- triclinic BiSbS2Br2 (space group #2): DFT (LDA) (remark: doubtful: it includes the strain energy of another functional's geometry) ΔE_mix vs. C2/m SbSBr and C2/m BiSBr -3.924 meV atom⁻¹